- Ca₃Al₂As₄ (space group C2/c): hybrid DFT (HSE06) calculated smallest direct gap 1.73 eV
- SrAg₂In₃ (space group C2/m): DFT (r2SCAN) incompressibility 54 GPa